Calculated properties

Crystal	Case	Functional	Remark	Nearest-neighbour Si_ads–Ti_surf distance [angstrom]	Shortest Si(adsorbate)–Si(surface) bond length [angstrom]	Maximum Si-H bond length within the adsorbate [angstrom]	Longest Si–Si bond in the adsorbed species [angstrom]
SiH3SiH2SiH2(ads) on TiSi2(111) (C54 phase, Si-terminated, precovered with N(CH3)2 at 3.7 × 10¹⁴ cm⁻²)	1.36 nm² surface supercell	rev-vdW-DF2	the layer rearranges into a higher form than its reference, and a lower one may exist; an adsorbed state may be short-lived	2.69	2.75	1.52	2.38